Calculated properties

Compound, Symmetry, System, Theory, Remark, Result
monoclinic Cd11Ti(CN2)12, C2/m, -, B3LYP, -, formation energy 0.04 eV per atom
CuAlTe2, I-42d, (110) surface, the study of adsorption in HSE06 (starting from r²SCAN's structures), at this coverage, adsorption energy of H by HSE06 0.63 eV